Calculated properties

half-Heusler TiPtGe (F4̄3m), ε_biax = +1.6% in the (001) plane; r²SCAN; lowest optical phonon frequency at Γ (imaginary shown as negative) 190.0 1/cm
Cs2CoS2F (P-3m1), +1.5% uniaxial strain along [0001]; GGA-PBEsol; lowest optical phonon frequency at Γ (imaginary shown as negative) 47.47 1/cm